Relaxed structures from a DFT study of the reaction O-H* + (O)2HfCl2* → (O)3HfCl* + HCl (later ligand exchange; following O-H* + HfCl4 → O-HfCl3* + HCl and then O-H* + O-HfCl3* → (O)2HfCl2* + HCl; the grafted Hf is bonded to two O and one OH of the surface) on hydroxylated α-Al2O3(0001), with 15.3 bridging OH per nm²

They can include metastable forms and reference structures, such as a clean host or a free molecule. Learned potentials proposed many of the starting structures, and made any amorphous part.

A slab (Al49ClH18HfO84), relaxed in r2SCAN+rVV10 with the first 35 atoms held:
153
Lattice="12.5758 0 0 -6.2879 10.891 0 0 0 22.5" pbc="T T F"
Al 0.001 0 6
Al 8.085 1.556 6
Al 3.594 3.112 6
Al -0.897 4.668 6
Al 7.187 6.224 6
Al 2.696 7.78 6
Al -1.796 9.335 6
O 11.002 0.59 6.137
O 1.299 1.069 6.137
O 3.871 1.453 6.137
O 6.511 2.146 6.137
O 9.383 2.625 6.137
O -0.621 3.009 6.137
O 2.019 3.702 6.137
O 4.892 4.181 6.137
O 7.464 4.565 6.137
O -2.472 5.258 6.137
O 0.401 5.737 6.137
O 2.972 6.121 6.137
O 5.612 6.814 6.137
O -4.091 7.293 6.137
O -1.519 7.677 6.137
O 1.121 8.369 6.137
O 3.994 8.848 6.137
O 6.565 9.233 6.137
O -3.37 9.925 6.137
O -0.498 10.404 6.137
O 2.074 10.789 6.137
Al 5.391 1.038 7.002
Al 0.899 2.594 7.002
Al 8.984 4.149 7.002
Al 4.492 5.705 7.002
Al 0.001 7.261 7.002
Al -4.49 8.817 7.002
Al 3.594 10.373 7.002
Al 2.696 0.519 7.281
Al 10.781 2.073 7.281
Al 6.287 3.63 7.28
Al 1.798 5.189 7.281
Al -2.693 6.744 7.279
Al 5.389 8.299 7.282
Al 0.9 9.854 7.281
O 4.275 0.065 8.278
O 6.79 0.56 8.277
O 9.601 0.939 8.281
O -0.215 1.62 8.282
O 2.295 2.114 8.278
O 5.103 2.487 8.278
O 7.87 3.179 8.283
O 10.382 3.673 8.281
O 0.613 4.043 8.274
O 3.376 4.734 8.276
O 5.891 5.223 8.277
O 8.698 5.6 8.284
O -1.117 6.29 8.277
O 1.399 6.785 8.278
O 4.209 7.156 8.278
O 6.974 7.843 8.284
O -3.092 8.334 8.281
O -0.287 8.712 8.275
O 2.483 9.405 8.279
O 4.996 9.897 8.279
O -4.773 10.265 8.28
Al 3.588 3.114 9.15
Al -0.892 4.67 9.135
Al 7.181 6.22 9.145
Al -1.795 9.336 9.148
Al 8.085 1.554 9.152
Al 2.699 7.782 9.16
Al -6.283 10.889 9.153
Al 5.384 1.037 9.611
Al 0.902 2.59 9.612
Al 8.98 4.151 9.608
Al 4.479 5.706 9.613
Al 0.01 7.269 9.611
Al -4.491 8.816 9.615
Al 3.595 10.373 9.614
O 1.308 8.283 10.449
O 8.372 0.138 10.465
O 11.186 0.478 10.476
O 1.113 0.951 10.471
O 3.86 1.669 10.461
O 6.696 2.035 10.462
O 9.196 2.538 10.483
O -0.626 3.218 10.462
O 2.195 3.601 10.465
O 4.7 4.067 10.45
O 7.463 4.78 10.478
O -2.293 5.152 10.477
O 0.209 5.633 10.454
O 2.975 6.348 10.464
O 5.801 6.698 10.458
O 8.306 7.178 10.483
O -1.513 7.893 10.471
O 3.814 8.744 10.465
O 6.563 9.445 10.47
O -3.18 9.803 10.467
O -0.678 10.299 10.459
Al 2.707 0.511 11.408
Al 10.774 2.067 11.405
Al 6.254 3.615 11.382
Al 1.807 5.224 11.442
Al -2.683 6.746 11.378
Al 5.385 8.282 11.401
Al 0.914 9.87 11.384
Al 8.063 1.594 11.727
Al 3.572 3.114 11.713
Al -0.866 4.677 11.679
Al 7.152 6.226 11.705
Al 2.675 7.805 11.739
Al -1.793 9.348 11.714
Al 6.262 10.885 11.721
O 5.102 2.632 12.54
O 6.947 0.458 12.61
O 9.594 1.15 12.597
O -0.417 1.511 12.632
O 2.465 1.996 12.629
O 7.601 3.095 12.648
O 0.622 4.296 12.609
O 3.162 4.619 12.62
O 6.008 5.112 12.581
O 8.689 5.724 12.64
O -1.29 6.2 12.587
O 1.571 6.687 12.595
O 4.218 7.313 12.557
O 6.78 7.74 12.632
O -2.936 8.206 12.614
H 7.519 8.37 12.633
O -0.253 8.895 12.578
O 2.284 9.345 12.613
O 5.141 9.761 12.606
H 3.042 9.951 12.649
O -4.766 10.438 12.574
O -2.228 10.846 12.62
H 4.774 0.609 12.698
O -1.916 3.549 12.669
H 8.176 3.866 12.705
H 3.887 5.256 12.72
H 0.662 7.004 12.68
H 9.834 4.018 12.814
H 7.359 0.175 13.431
H 9.782 1.486 13.475
Hf 0.882 2.631 13.495
H 5.248 2.796 13.47
H 6.271 4.863 13.468
H -1.486 6.014 13.507
H 8.678 6.183 13.485
H 4.327 7.505 13.488
H -2.53 8.024 13.464
H -0.11 9.216 13.468
H 5.475 9.501 13.467
H -4.458 10.535 13.475
Cl 0.851 2.477 15.884

A slab (Al49ClH18HfO84), relaxed in r2SCAN+rVV10 with the first 35 atoms held:
153
Lattice="12.5758 0 0 -6.2879 10.891 0 0 0 22.5" pbc="T T F"
Al 0.001 0 6
Al 8.085 1.556 6
Al 3.594 3.112 6
Al -0.897 4.668 6
Al 7.187 6.224 6
Al 2.696 7.78 6
Al -1.796 9.335 6
O 11.002 0.59 6.137
O 1.299 1.069 6.137
O 3.871 1.453 6.137
O 6.511 2.146 6.137
O 9.383 2.625 6.137
O -0.621 3.009 6.137
O 2.019 3.702 6.137
O 4.892 4.181 6.137
O 7.464 4.565 6.137
O -2.472 5.258 6.137
O 0.401 5.737 6.137
O 2.972 6.121 6.137
O 5.612 6.814 6.137
O -4.091 7.293 6.137
O -1.519 7.677 6.137
O 1.121 8.369 6.137
O 3.994 8.848 6.137
O 6.565 9.233 6.137
O -3.37 9.925 6.137
O -0.498 10.404 6.137
O 2.074 10.789 6.137
Al 5.391 1.038 7.002
Al 0.899 2.594 7.002
Al 8.984 4.149 7.002
Al 4.492 5.705 7.002
Al 0.001 7.261 7.002
Al -4.49 8.817 7.002
Al 3.594 10.373 7.002
Al 2.695 0.52 7.281
Al 10.781 2.073 7.281
Al 6.287 3.629 7.279
Al 1.798 5.188 7.282
Al -2.693 6.743 7.28
Al 5.389 8.299 7.282
Al 0.9 9.854 7.281
O 4.273 0.064 8.279
O 6.79 0.558 8.275
O 9.601 0.937 8.279
O -0.214 1.621 8.281
O 2.295 2.114 8.276
O 5.105 2.487 8.275
O 7.871 3.178 8.282
O 10.381 3.674 8.28
O 0.613 4.045 8.273
O 3.378 4.735 8.274
O 5.893 5.225 8.274
O 8.698 5.602 8.284
O -1.118 6.29 8.282
O 1.398 6.784 8.279
O 4.209 7.156 8.278
O 6.975 7.844 8.284
O -3.093 8.336 8.287
O -0.289 8.71 8.277
O 2.483 9.403 8.279
O 4.998 9.895 8.279
O -4.773 10.266 8.284
Al 3.588 3.113 9.147
Al -0.892 4.668 9.14
Al 7.181 6.221 9.14
Al -1.796 9.338 9.149
Al 0.005 0.002 9.155
Al 8.087 1.552 9.151
Al 2.697 7.78 9.161
Al 5.384 1.039 9.61
Al 0.905 2.593 9.615
Al 8.984 4.148 9.606
Al 4.477 5.706 9.61
Al 0.007 7.266 9.614
Al -4.489 8.821 9.617
Al 3.596 10.369 9.613
O 4.71 4.071 10.444
O 1.306 8.28 10.45
O 8.372 0.133 10.463
O 11.188 0.472 10.47
O 1.114 0.957 10.476
O 3.866 1.677 10.453
O 6.7 2.03 10.459
O 9.197 2.533 10.479
O -0.627 3.221 10.456
O 2.2 3.611 10.456
O 7.464 4.775 10.474
O -2.294 5.152 10.477
O 0.206 5.633 10.463
O 2.973 6.349 10.464
O 5.8 6.695 10.457
O 8.303 7.18 10.49
O -1.52 7.895 10.481
O 3.814 8.742 10.466
O 6.567 9.437 10.478
O -3.19 9.81 10.488
O -0.677 10.296 10.454
Al 2.712 0.548 11.434
Al 10.776 2.065 11.402
Al 6.261 3.604 11.379
Al -2.687 6.741 11.375
Al 5.385 8.279 11.4
Al 0.915 9.865 11.383
Al 1.803 5.218 11.45
Al 8.067 1.586 11.725
Al 3.59 3.142 11.706
Al -0.861 4.67 11.691
Al 7.143 6.201 11.697
Al 2.675 7.799 11.739
Al -1.789 9.36 11.708
Al 6.265 10.878 11.721
O 5.112 2.631 12.532
O 6.947 0.452 12.606
O 9.594 1.141 12.594
O -0.433 1.516 12.609
O 2.501 2.042 12.613
O 7.604 3.085 12.646
O 0.626 4.264 12.617
O 3.176 4.644 12.611
O 6.008 5.097 12.578
O 8.688 5.725 12.635
O -1.301 6.205 12.591
O 1.567 6.684 12.597
O 4.222 7.311 12.559
O 6.78 7.712 12.64
O -2.97 8.24 12.632
H 7.584 8.244 12.595
O -0.261 8.89 12.58
O 2.283 9.338 12.613
O 5.152 9.75 12.608
O -2.215 10.853 12.614
H 4.784 0.616 12.704
O -1.932 3.551 12.661
H 8.183 3.85 12.715
H 3.889 5.295 12.702
H 0.66 7.009 12.683
H 3.037 9.949 12.651
O -4.783 10.606 12.662
H 9.821 4.034 12.78
H -4.364 9.886 13.134
H 7.355 0.174 13.431
H 9.786 1.484 13.469
Hf 0.896 2.584 13.496
H 5.251 2.797 13.463
H 6.262 4.852 13.469
H -1.49 6.016 13.511
H 8.673 6.158 13.493
H 4.321 7.513 13.489
H -2.553 8.046 13.475
H -0.117 9.22 13.467
H 5.48 9.516 13.478
Cl 0.82 2.555 15.887

A slab (Al49ClH18HfO84), relaxed in r2SCAN+rVV10 with the first 35 atoms held:
153
Lattice="12.5758 0 0 -6.2879 10.891 0 0 0 22.5" pbc="T T F"
Al 0.001 0 6
Al 8.085 1.556 6
Al 3.594 3.112 6
Al -0.897 4.668 6
Al 7.187 6.224 6
Al 2.696 7.78 6
Al -1.796 9.335 6
O 11.002 0.59 6.137
O 1.299 1.069 6.137
O 3.871 1.453 6.137
O 6.511 2.146 6.137
O 9.383 2.625 6.137
O -0.621 3.009 6.137
O 2.019 3.702 6.137
O 4.892 4.181 6.137
O 7.464 4.565 6.137
O -2.472 5.258 6.137
O 0.401 5.737 6.137
O 2.972 6.121 6.137
O 5.612 6.814 6.137
O -4.091 7.293 6.137
O -1.519 7.677 6.137
O 1.121 8.369 6.137
O 3.994 8.848 6.137
O 6.565 9.233 6.137
O -3.37 9.925 6.137
O -0.498 10.404 6.137
O 2.074 10.789 6.137
Al 5.391 1.038 7.002
Al 0.899 2.594 7.002
Al 8.984 4.149 7.002
Al 4.492 5.705 7.002
Al 0.001 7.261 7.002
Al -4.49 8.817 7.002
Al 3.594 10.373 7.002
Al 2.696 0.521 7.281
Al 10.781 2.073 7.28
Al 6.288 3.631 7.279
Al 1.798 5.188 7.283
Al -2.694 6.743 7.28
Al 5.389 8.298 7.282
Al 0.9 9.853 7.281
O 4.274 0.066 8.279
O 6.79 0.559 8.273
O 9.602 0.932 8.276
O -0.214 1.622 8.283
O 2.295 2.115 8.279
O 5.107 2.489 8.274
O 7.871 3.178 8.28
O 10.381 3.673 8.278
O 0.612 4.045 8.278
O 3.378 4.733 8.277
O 5.893 5.227 8.274
O 8.699 5.603 8.28
O -1.118 6.29 8.283
O 1.395 6.779 8.281
O 4.206 7.155 8.279
O 6.972 7.848 8.282
O -3.092 8.34 8.284
O -0.289 8.709 8.278
O 2.482 9.398 8.277
O 4.997 9.893 8.28
O -4.774 10.269 8.285
Al 8.09 1.551 9.148
Al 3.592 3.112 9.148
Al -0.897 4.668 9.144
Al 7.185 6.225 9.141
Al -1.796 9.339 9.148
Al 0.004 0.003 9.154
Al 2.693 7.774 9.161
Al 5.392 1.04 9.608
Al 0.903 2.599 9.616
Al 8.983 4.145 9.607
Al 4.479 5.706 9.614
Al -0.002 7.261 9.618
Al -4.489 8.826 9.614
Al 3.594 10.363 9.609
O 1.303 8.27 10.45
O -0.674 10.294 10.45
O 8.366 0.121 10.453
O 11.194 0.468 10.466
O 1.115 0.968 10.487
O 3.879 1.683 10.451
O 6.705 2.031 10.459
O 9.201 2.513 10.46
O -0.639 3.221 10.46
O 2.2 3.608 10.466
O 4.724 4.075 10.452
O 7.471 4.788 10.466
O -2.3 5.152 10.474
O 0.194 5.627 10.477
O 2.968 6.34 10.469
O 5.797 6.697 10.46
O 8.296 7.194 10.476
O -1.527 7.894 10.483
O 3.81 8.739 10.467
O 6.569 9.445 10.479
O -3.19 9.818 10.486
Al 2.726 0.552 11.426
Al 10.772 2.052 11.379
Al 6.305 3.621 11.389
Al -2.708 6.743 11.386
Al 5.379 8.283 11.396
Al 0.916 9.855 11.378
Al 1.788 5.203 11.453
Al 8.061 1.572 11.72
Al 3.629 3.149 11.703
Al -0.907 4.674 11.699
Al 7.141 6.214 11.702
Al 2.667 7.782 11.741
Al -1.784 9.362 11.706
Al 6.269 10.88 11.722
O 5.155 2.643 12.539
O 6.946 0.441 12.605
O 9.602 1.092 12.554
O -0.439 1.526 12.625
O 2.553 2.038 12.613
O 7.681 3.099 12.62
O 10.503 3.562 12.581
H 8.44 3.704 12.636
O 0.581 4.241 12.635
O 3.163 4.629 12.623
O 6.035 5.096 12.603
O 8.677 5.815 12.627
O -1.316 6.209 12.611
O 1.56 6.665 12.603
O 4.218 7.307 12.56
O 6.765 7.736 12.633
O -2.972 8.275 12.636
H 7.574 8.26 12.584
O -0.257 8.883 12.574
O 2.281 9.325 12.612
O 5.15 9.759 12.614
H 3.041 9.929 12.627
O -2.202 10.858 12.609
H 4.798 0.621 12.699
H 3.858 5.296 12.74
H 0.652 6.985 12.701
O -4.78 10.629 12.676
H -4.354 9.892 13.118
H 7.345 0.156 13.431
H 6.413 4.809 13.437
H 9.802 1.239 13.477
Hf 0.941 2.56 13.477
H 5.273 2.837 13.468
H 10.635 3.352 13.506
H -1.631 5.98 13.486
H 8.641 6.262 13.475
H 4.325 7.506 13.49
H -2.554 8.072 13.477
H -0.112 9.202 13.465
H 5.503 9.495 13.466
Cl 0.656 2.585 15.856

A slab (Al49ClH18HfO84), relaxed in r2SCAN+rVV10 with the first 35 atoms held:
153
Lattice="12.5758 0 0 -6.2879 10.891 0 0 0 22.5" pbc="T T F"
Al 0.001 0 6
Al 8.085 1.556 6
Al 3.594 3.112 6
Al -0.897 4.668 6
Al 7.187 6.224 6
Al 2.696 7.78 6
Al -1.796 9.335 6
O 11.002 0.59 6.137
O 1.299 1.069 6.137
O 3.871 1.453 6.137
O 6.511 2.146 6.137
O 9.383 2.625 6.137
O -0.621 3.009 6.137
O 2.019 3.702 6.137
O 4.892 4.181 6.137
O 7.464 4.565 6.137
O -2.472 5.258 6.137
O 0.401 5.737 6.137
O 2.972 6.121 6.137
O 5.612 6.814 6.137
O -4.091 7.293 6.137
O -1.519 7.677 6.137
O 1.121 8.369 6.137
O 3.994 8.848 6.137
O 6.565 9.233 6.137
O -3.37 9.925 6.137
O -0.498 10.404 6.137
O 2.074 10.789 6.137
Al 5.391 1.038 7.002
Al 0.899 2.594 7.002
Al 8.984 4.149 7.002
Al 4.492 5.705 7.002
Al 0.001 7.261 7.002
Al -4.49 8.817 7.002
Al 3.594 10.373 7.002
Al 2.695 0.521 7.28
Al 10.781 2.074 7.28
Al 6.287 3.63 7.28
Al 1.799 5.189 7.282
Al -2.693 6.742 7.281
Al 5.388 8.297 7.283
Al 0.9 9.853 7.282
O 4.273 0.061 8.279
O 6.789 0.555 8.277
O 9.603 0.935 8.277
O -0.215 1.622 8.278
O 2.295 2.116 8.274
O 5.105 2.485 8.274
O 7.873 3.176 8.28
O 10.383 3.676 8.278
O 0.613 4.047 8.273
O 3.375 4.735 8.273
O 5.892 5.224 8.273
O 8.699 5.602 8.285
O -1.119 6.294 8.284
O 1.396 6.786 8.28
O 4.209 7.157 8.278
O 6.975 7.842 8.286
O -3.093 8.335 8.29
O -0.29 8.712 8.282
O 2.484 9.403 8.279
O 4.999 9.893 8.28
O -4.772 10.264 8.284
Al 8.089 1.55 9.147
Al -0.892 4.67 9.14
Al 7.179 6.216 9.145
Al -1.797 9.339 9.149
Al 0.005 0.003 9.15
Al 3.589 3.116 9.154
Al 2.697 7.78 9.163
Al 5.387 1.041 9.607
Al 0.907 2.6 9.61
Al 8.983 4.146 9.605
Al 4.474 5.703 9.613
Al 0.007 7.27 9.618
Al -4.492 8.813 9.614
Al 3.599 10.368 9.613
O 3.862 1.668 10.442
O 4.704 4.068 10.437
O 8.377 0.134 10.462
O 11.196 0.468 10.469
O 1.112 0.958 10.46
O 6.707 2.027 10.453
O 9.215 2.529 10.468
O -0.622 3.224 10.456
O 2.2 3.603 10.462
O 7.463 4.774 10.469
O -2.295 5.151 10.479
O 0.205 5.636 10.463
O 2.97 6.352 10.462
O 5.798 6.692 10.459
O 8.298 7.179 10.496
O -1.524 7.897 10.492
O 1.302 8.288 10.455
O 3.815 8.743 10.469
O 6.573 9.432 10.482
O -3.189 9.811 10.489
O -0.689 10.302 10.469
Al 2.698 0.556 11.386
Al 10.796 2.061 11.398
Al 6.255 3.593 11.39
Al 1.811 5.215 11.448
Al -2.698 6.735 11.374
Al 5.384 8.274 11.405
Al 0.915 9.88 11.392
Al 8.097 1.601 11.714
Al 3.613 3.125 11.726
Al -0.864 4.678 11.69
Al 7.126 6.177 11.707
Al 2.671 7.805 11.743
Al -1.785 9.359 11.714
Al 6.275 10.87 11.718
O 4.096 0.005 12.579
O 6.953 0.49 12.593
O 9.618 1.135 12.587
O -0.402 1.508 12.607
O 2.497 2.014 12.612
O 5.129 2.692 12.579
O 7.65 3.101 12.617
O 0.624 4.278 12.615
O 3.169 4.631 12.607
O 5.992 5.074 12.565
O 8.687 5.724 12.63
O -1.31 6.213 12.596
O 1.568 6.684 12.598
O 4.216 7.315 12.559
H 7.596 8.167 12.643
O -2.982 8.251 12.646
O -0.264 8.905 12.595
O 2.275 9.347 12.617
O 5.164 9.746 12.61
H 5.312 1.747 12.682
O -1.905 3.539 12.667
H 8.198 3.892 12.655
H 3.892 5.265 12.726
H 0.658 6.999 12.686
O 6.764 7.682 12.658
H 3.026 9.96 12.661
O -4.763 10.578 12.66
H 9.829 3.966 12.836
H -4.382 9.723 12.874
H 6.138 4.725 13.446
H 3.768 0.089 13.475
H 7.308 0.252 13.452
H 9.805 1.469 13.466
Hf 0.904 2.602 13.494
H -1.51 6.005 13.51
H 8.651 6.116 13.507
H 4.325 7.497 13.492
H -2.57 8.018 13.483
H -0.086 9.224 13.48
H 5.494 9.514 13.481
Cl 0.831 2.518 15.884

A slab (Al49ClH18HfO84), relaxed in r2SCAN+rVV10 with the first 35 atoms held:
153
Lattice="12.5758 0 0 -6.2879 10.891 0 0 0 22.5" pbc="T T F"
Al 0.001 0 6
Al 8.085 1.556 6
Al 3.594 3.112 6
Al -0.897 4.668 6
Al 7.187 6.224 6
Al 2.696 7.78 6
Al -1.796 9.335 6
O 11.002 0.59 6.137
O 1.299 1.069 6.137
O 3.871 1.453 6.137
O 6.511 2.146 6.137
O 9.383 2.625 6.137
O -0.621 3.009 6.137
O 2.019 3.702 6.137
O 4.892 4.181 6.137
O 7.464 4.565 6.137
O -2.472 5.258 6.137
O 0.401 5.737 6.137
O 2.972 6.121 6.137
O 5.612 6.814 6.137
O -4.091 7.293 6.137
O -1.519 7.677 6.137
O 1.121 8.369 6.137
O 3.994 8.848 6.137
O 6.565 9.233 6.137
O -3.37 9.925 6.137
O -0.498 10.404 6.137
O 2.074 10.789 6.137
Al 5.391 1.038 7.002
Al 0.899 2.594 7.002
Al 8.984 4.149 7.002
Al 4.492 5.705 7.002
Al 0.001 7.261 7.002
Al -4.49 8.817 7.002
Al 3.594 10.373 7.002
Al 2.695 0.519 7.28
Al 10.78 2.076 7.283
Al 6.288 3.63 7.283
Al 1.797 5.191 7.282
Al -2.693 6.741 7.279
Al 5.389 8.297 7.278
Al 0.9 9.855 7.282
O 4.271 0.071 8.289
O 6.787 0.562 8.282
O 9.6 0.939 8.28
O -0.212 1.62 8.276
O 2.299 2.115 8.283
O 5.098 2.485 8.29
O 7.873 3.175 8.287
O 10.386 3.674 8.284
O 0.618 4.044 8.278
O 3.374 4.734 8.279
O 5.891 5.22 8.273
O 8.703 5.596 8.283
O -1.121 6.292 8.278
O 1.398 6.79 8.273
O 4.21 7.156 8.273
O 6.976 7.835 8.277
O -3.09 8.335 8.278
O -0.29 8.717 8.277
O 2.482 9.409 8.277
O 4.995 9.893 8.269
O -4.773 10.263 8.276
Al -0.887 4.674 9.148
Al 7.186 6.208 9.143
Al 6.285 10.888 9.134
Al 8.089 1.554 9.157
Al 3.584 3.121 9.159
Al 2.697 7.784 9.156
Al -1.794 9.334 9.151
Al 5.38 1.048 9.617
Al 0.9 2.594 9.614
Al 8.992 4.144 9.621
Al 4.479 5.706 9.608
Al 0.005 7.276 9.616
Al -4.49 8.795 9.599
Al 3.593 10.374 9.612
O 0.2 5.649 10.448
O 2.972 6.363 10.446
O 1.304 8.301 10.444
O 6.564 9.421 10.443
O 8.372 0.146 10.467
O 11.191 0.464 10.459
O 1.12 0.947 10.458
O 3.839 1.68 10.505
O 6.691 2.042 10.472
O 9.218 2.54 10.503
O -0.615 3.211 10.465
O 2.197 3.592 10.483
O 4.703 4.068 10.453
O 7.465 4.78 10.467
O -2.29 5.133 10.501
O 5.803 6.685 10.453
O 8.311 7.176 10.473
O -1.515 7.898 10.482
O 3.813 8.744 10.455
O -3.18 9.794 10.454
O -0.692 10.312 10.471
Al 2.683 0.477 11.336
Al 10.807 2.05 11.443
Al 6.268 3.624 11.391
Al 1.819 5.267 11.44
Al -2.688 6.74 11.398
Al 5.381 8.253 11.389
Al 0.909 9.884 11.388
Al 8.072 1.605 11.731
Al 3.543 3.168 11.732
Al -0.876 4.683 11.701
Al 7.166 6.22 11.703
Al 2.676 7.835 11.735
Al -1.804 9.361 11.728
Al 6.273 10.807 11.682
O 4.212 7.299 12.539
O -4.734 10.398 12.521
O 4.032 0.026 12.611
O 6.935 0.477 12.603
H 4.79 0.638 12.63
O 9.591 1.173 12.628
O -0.401 1.329 12.625
O 5.065 2.649 12.581
O 7.636 3.113 12.64
O 0.706 4.374 12.559
O 3.205 4.693 12.597
O 6.025 5.108 12.593
O 8.691 5.762 12.623
O -1.312 6.195 12.631
O 1.574 6.734 12.592
O 6.776 7.733 12.621
O -2.925 8.226 12.631
H 7.518 8.36 12.629
O -0.263 8.925 12.584
O 2.284 9.37 12.611
O 5.131 9.714 12.575
H 8.338 3.779 12.697
H 3.944 5.318 12.652
H 0.658 7.025 12.694
H 3.037 9.982 12.657
O 2.322 2.105 12.786
O -1.603 3.445 12.83
H 7.326 0.202 13.437
H 6.373 4.845 13.447
H 5.442 9.473 13.449
H -4.546 10.553 13.445
H 9.72 1.609 13.474
H 2.847 1.708 13.494
H 5.233 2.924 13.483
H -1.672 5.866 13.458
H 8.671 6.187 13.483
H 4.334 7.464 13.473
H -2.492 8 13.457
H -0.093 9.192 13.487
Hf 0.237 2.842 13.565
Cl 0.465 2.633 15.94
